Computed values

According to transition-state theory on PBEsol, a single hafnium atom on the (111) face of copper (remark: the same calculation in r2SCAN+rVV10 missed its lab check on barriers; the prefactor is assumed, and may be tenfold off; only a scale, as the barrier is under 3 kT) has a per-path rate constant for hopping in the lowest-barrier direction at 25 °C of 8.9e+11 s⁻¹, a per-path rate constant for hopping in the lowest-barrier direction at 100 °C of 1.6e+12 s⁻¹, a per-path rate constant for hopping in the lowest-barrier direction at 250 °C of 3.6e+12 s⁻¹ and a per-path rate constant for hopping in the lowest-barrier direction at 400 °C of 5.9e+12 s⁻¹.